First-principles data

Calculations on B2 CuPd (Pm-3m, No. 221) with PBEsol (remark: doubtful) yield a density of states within about 0.2 eV of the Fermi level of 0.682 states/eV per atom.
Calculations on MoS2Se2W (P3m1, No. 156) (-0.5% (0001) biaxial strain) with LDA yield a mean electron mass of 0.48 m_e.